{"formula": "Ru", "sg": "P6₃/mmc, No. 194", "case": "complex of an interstitial C atom and a substitutional S_Ru defect, 96-site supercell, 4.73 Å apart, sharing no host neighbours, C beside 6 Ru", "xc": "DFT-r2SCAN", "displacement of S from the ideal lattice site [Å]": 0.48}